Simulation summary

Within a tunnelling model on r2SCAN (VASP, unrelaxed), S replacing Si in atomic plane 1 of the interface between amorphous Ti₀.₅₀Si₀.₅₀ and Si (site 7, coordinated to 5 Ti and 2 Si, wide sample 3) is found to have a base-10 logarithm of the contact resistivity in Ω·cm² of -9.36.